First-principles data

At the r2SCAN meta-GGA level, thortveitite-type magnesium diarsenate shows a percent change of axes for 1 percent of volume (a) of 0.43, a percent change of axes for 1 percent of volume (b) of 0.38 and a percent change of axes for 1 percent of volume (c) of 0.25.
At the r2SCAN meta-GGA level, hexagonal La3LuBeS7 in P63 (T = 300 K) shows a lattice thermal conductivity within one 100 nm grain (a) of 0.99 W/(m K), a lattice thermal conductivity within one 100 nm grain (b) of 0.99 W/(m K) and a lattice thermal conductivity within one 100 nm grain (c) of 1.9 W/(m K).
According to PBEsol+SOC, InBi in P4/nmm has a plasma energy (a) of 2.0 eV and a plasma energy (c) of 1.5 eV.
According to r2SCAN meta-GGA, fluorite-type PtSn2 (T = 300 K) has a frequency below which heat is carried (50%) of 50 cm-1 and a frequency below which heat is carried (90%) of 130 cm-1.
At the r2SCAN+U level, α-PbO2-type manganese difluoride shows a calculated least direct gap of 3.88 eV. In the lab, MnF2 (rutile, P42/mnm) shows a band gap of 9.0 eV.
At the HSE06+SOC level, conduction-band electrons in calcium-ferrite-type CaGa2O4 shows a highest power factor over relaxation time (300 K) of 2.4 ×10¹⁰ W/(m K² s), a highest power factor over relaxation time (600 K) of 6.5 ×10¹⁰ W/(m K² s) and a highest power factor over relaxation time (900 K) of 12 ×10¹⁰ W/(m K² s).
At the r2SCAN meta-GGA level, monoclinic ZrVO4F in C2/m (T = 300 K) shows a cubic forces at classical thermal displacements percent of harmonic of 14, a four phonon percent of heat carrying phonons scattering of 21 and a tunnelling percent of conductivity of 23.
At the r2SCAN+U level, cubic spinel cobalt ferrite shows a rms displacement along one axis at 0 K (Co) of 0.040 Å, a rms displacement along one axis at 0 K (Fe) of 0.039 Å and a rms displacement along one axis at 0 K (O) of 0.052 Å.
According to HSE06+SOC, conduction-band electrons in orthorhombic Hf3O3N2 in Cmc21 has a highest power factor over relaxation time (300 K) of 18 ×10¹⁰ W/(m K² s), a highest power factor over relaxation time (600 K) of 41 ×10¹⁰ W/(m K² s) and a highest power factor over relaxation time (900 K) of 58 ×10¹⁰ W/(m K² s).
According to r2SCAN meta-GGA, tetragonal SrAu2O4 in I41/a (T = 300 K) has a median free path (heat carriers) of 83 nm, a median speed (heat carriers) of 2.3 km/s and a median lifetime (heat carriers) of 32 ps.
At the r2SCAN+rVV10 level, Ho(OH)2Cl in P21/m (remark: 4f levels left out) shows an energy above hull of 0.0 meV/atom and a density of 5.67 g/cm³.
According to r2SCAN+U+rVV10, double perovskite cesium sodium iron chloride in Fm-3m (T = 300 K) has a cubic forces at classical thermal displacements percent of harmonic of 26, a four phonon percent of heat carrying phonons scattering of 18 and a tunnelling percent of conductivity of 18.
According to r2SCAN meta-GGA, hexagonal octalithium silicate in P63cm (T = 300 K) has a lattice thermal conductivity within one 100 nm grain (a) of 6.5 W/(m K), a lattice thermal conductivity within one 100 nm grain (b) of 6.5 W/(m K) and a lattice thermal conductivity within one 100 nm grain (c) of 5.4 W/(m K).
According to r2SCAN meta-GGA, orthorhombic Y2Co3Al9 in Cmcm has a highest mode slope of 4.6 cm-1/GPa, a highest mode Gruneisen parameter of 1.35, a least Gruneisen parameter of modes from 50 cm-1 of 1.0 and a bulk modulus of 119 GPa.
At the r2SCAN meta-GGA level, Ti6C3N2 in C2/m shows a highest phonon frequency of 744 cm-1, a mean phonon frequency of 426 cm-1, a Debye temperature of the mean phonon frequency of 817 K, a widest phonon gap of 71 cm-1, a zero point energy of 79.2 meV/atom and an isochoric specific heat at 298 K of 0.550 J/(g K).
According to r2SCAN meta-GGA, wurtzite-stannite Cu2CdSiSe4 has a rms displacement along one axis at 0 K (Cu) of 0.054 Å, a rms displacement along one axis at 0 K (Cd) of 0.047 Å, a rms displacement along one axis at 0 K (Si) of 0.048 Å and a rms displacement along one axis at 0 K (Se) of 0.043 Å.
According to HSE06+SOC, orthorhombic CaAg2GeSe4 in I222 has a undoped conductivity over relaxation time (c, 300 K) of 5.5e-06 ×10¹⁸ per Ω m s, a undoped conductivity over relaxation time (c, 600 K) of 0.0073 ×10¹⁸ per Ω m s and a undoped conductivity over relaxation time (c, 900 K) of 0.11 ×10¹⁸ per Ω m s.
According to r2SCAN and HSE06, monoclinic Cu2ScO4 in C2/c has an electronic permittivity of 6.40, an ionic permittivity of 8.01, a refractive index of 2.53, a birefringence of 0.528, a reflectance below the gap of 0.188 and an electronic polarisability of 10.6 Å³ per formula unit.
At the r2SCAN meta-GGA level, rhombohedral Bi3O3(AsO4) in R3m shows a refractive indices for light polarised (across c) of 2.190 and a refractive indices for light polarised (along c) of 2.302.
At the r2SCAN meta-GGA level, orthorhombic Li2CdSiO4 in Pmn21 shows a highest phonon frequency of 988 cm-1, a highest longitudinal phonon frequency at gamma of 988 cm-1, a mean phonon frequency of 435 cm-1, a Debye temperature of the mean phonon frequency of 835 K, a widest phonon gap of 191 cm-1 and a zero point energy of 80.9 meV/atom.
At the r2SCAN+SOC level, conduction-band electrons in cubic SrPd3O4 in Pm-3n (remark: The undoped crystal's own electrons and holes change the coefficient by 10 μV/K or more up to 10²⁰ per cm³ at 300 K, up to 10²¹ at 600 K and up to 10²¹ at 900 K, and the second set's often at heavier doping and lower temperature too. Those values, of which some even have their sign reversed, hang on the overlap, and on giving electrons and holes the same relaxation time. r2SCAN can close a real gap) shows a highest power factor over relaxation time (300 K) of 11 ×10¹⁰ W/(m K² s), a highest power factor over relaxation time (600 K) of 11 ×10¹⁰ W/(m K² s) and a highest power factor over relaxation time (900 K) of 6.3 ×10¹⁰ W/(m K² s).
According to r2SCAN and r2SCAN+rVV10, triclinic BaBS3 in P1 (remark: signs depend on the cell's orientation) has a Pockels coefficient (r22) of 2.76 pm/V, a Pockels coefficient (r52) of 2.59 pm/V, a Pockels coefficient (r42) of 1.48 pm/V, a Pockels coefficient (r62) of 1.22 pm/V, a Pockels coefficient (r12) of -1.13 pm/V and a Pockels coefficient (r43) of -1.09 pm/V.
At the r2SCAN+SOC level, holes in monoclinic BaPd2Se4 in P21/m (remark: The undoped crystal's own electrons and holes change the coefficient by 10 μV/K or more up to 10¹⁸ per cm³ at 600 K and up to 10¹⁹ at 900 K, and the second set's often at heavier doping and lower temperature too. Those values, of which some even have their sign reversed, hang on the gap, and on giving electrons and holes the same relaxation time. r2SCAN usually makes a gap too narrow. HSE06 gives these bands a gap of 1.09 eV) shows a highest power factor over relaxation time (300 K) of 9.5 ×10¹⁰ W/(m K² s), a highest power factor over relaxation time (600 K) of 21 ×10¹⁰ W/(m K² s) and a highest power factor over relaxation time (900 K) of 26 ×10¹⁰ W/(m K² s).
At the r2SCAN meta-GGA level, monoclinic Sn4(C2O4)(PO4)2 in P21/c shows an electronic permittivity of 3.55, an ionic permittivity of 9.86, a refractive index of 1.88, a birefringence of 0.149, a reflectance below the gap of 0.094 and an electronic polarisability of 34.0 Å³ per formula unit.